Formula  Symmetry  Functional  Resistivity–mean free path product along the worst axis [×10⁻¹⁶ Ω m²]
Y2PtGa  P4/mmm  r2SCAN meta-GGA  15.4
Mg2AuGa2  C2/m  r2SCAN meta-GGA  19.9
YPd2Au8  C2/m  r2SCAN meta-GGA  19.8
La4In3Si  Pmm2  r2SCAN meta-GGA  533